Simulation summary

MnCo2Ga3 (P4/mmm), at 8 GPa
functional: rSCAN
magnetization M: 0.40 μB per atom

C18H18Cl2N2O2 (P-1, triclinic), -3% (010) biaxial strain, out-of-plane dimension fixed
functional: B3PW91
theoretical electronic band gap: 4.09 eV

C7H3ClN2O2 (P-1, triclinic), pressurized to 4.5 GPa
functional: HLE17
theoretical electronic band gap: 2.38 eV

C4H16Cl4FeN2 (P21/c, monoclinic), pressurized to 1 GPa
functional: DFT (LDA)
largest single-site spin moment (m_max): 3.270 μB